First-principles data

Formula & Symmetry & System & Method & Strain energy per atom [meV per atom] & avg. in-plane stress (+ = tension) [GPa] \\
\hline
W5Mo7 & #10 & +2% biaxial strain in the (001) plane & PET-OMat-S (machine-learned potential) & 17.39 & 8.567 \\